* tetragonal YGe₂TaO₆ in P4/mmm: PBEsol (remark: doubtful) orientationally averaged effective hole mass (harmonic average) 1.837 m_0
* cubic PtZrSi in F4̄3m: PBEsol calculated bandgap energy 1.39 eV